When half-Heusler IrZrAs (at 300 K) is calculated with r2SCAN, the phonon frequency below which 50% of the heat is carried for a grain size of 100 nm is 90 1/cm and the phonon frequency below which 90% of the heat is carried for a grain size of 100 nm is 169 1/cm.
We ran r2SCAN on copper germanium sulfide (Cu2GeS3) [Cmc2_1] (at 300 K) and found that its phonon frequency below which 50% of the heat is carried for a grain size of 100 nm is 51 1/cm and its phonon frequency below which 90% of the heat is carried for a grain size of 100 nm is 99 1/cm.
We ran r2SCAN on Ti4Gd2O11 [C2/c] (at 600 K) and found that its phonon frequency below which 50% of the heat is carried for a grain size of 100 nm is 60 1/cm and its phonon frequency below which 90% of the heat is carried for a grain size of 100 nm is 319 1/cm.
When Cu2NiSiS4 [Fmm2] (at 300 K) is calculated with r2SCAN, the phonon frequency below which 50% of the heat is carried for a grain size of 100 nm is 58 1/cm and the phonon frequency below which 90% of the heat is carried for a grain size of 100 nm is 119 1/cm.
We ran r2SCAN on olivine-type TmNaGeO4 (at 300 K) and found that its phonon frequency below which 50% of the heat is carried for a grain size of 100 nm is 69 1/cm and its phonon frequency below which 90% of the heat is carried for a grain size of 100 nm is 178 1/cm.
When cotunnite-type calcium hydride (at 600 K) is calculated with r2SCAN, the phonon frequency below which 50% of the heat is carried for a grain size of 100 nm is 129 1/cm and the phonon frequency below which 90% of the heat is carried for a grain size of 100 nm is 226 1/cm.
We ran r2SCAN on ZnCa2AsN [P2_1/m] (at 300 K) and found that its phonon frequency below which 50% of the heat is carried for a grain size of 100 nm is 69 1/cm and its phonon frequency below which 90% of the heat is carried for a grain size of 100 nm is 203 1/cm.
We ran r2SCAN+rVV10 on AlLaBa2S5 [Cmc2_1] (at 300 K) and found that its phonon frequency below which 50% of the heat is carried for a grain size of 100 nm is 54 1/cm and its phonon frequency below which 90% of the heat is carried for a grain size of 100 nm is 151 1/cm.
When suredaite (SnPbS3) (at 300 K) is calculated with r2SCAN+rVV10, the phonon frequency below which 50% of the heat is carried for a grain size of 100 nm is 48 1/cm and the phonon frequency below which 90% of the heat is carried for a grain size of 100 nm is 144 1/cm.
When VTiO4 [Cm] (at 600 K) is calculated with r2SCAN+U, the phonon frequency below which 50% of the heat is carried for a grain size of 100 nm is 124 1/cm and the phonon frequency below which 90% of the heat is carried for a grain size of 100 nm is 333 1/cm.
We ran r2SCAN on RhCa3O6 [R-3] (at 300 K) and found that its phonon frequency below which 50% of the heat is carried for a grain size of 100 nm is 79 1/cm and its phonon frequency below which 90% of the heat is carried for a grain size of 100 nm is 198 1/cm.
We ran r2SCAN on orthorhombic strontium bismuth niobate (at 300 K) and found that its phonon frequency below which 50% of the heat is carried for a grain size of 100 nm is 130 1/cm and its phonon frequency below which 90% of the heat is carried for a grain size of 100 nm is 503 1/cm.